We ran r²SCAN on orthorhombic Re2Ta3GeSi2 (Cmcm) and found that its computed VBM–CBM gap is 0.0 eV.
We ran HSE on KAuI4 (I4/mcm) and found that its computed VBM–CBM gap is 0.9 eV.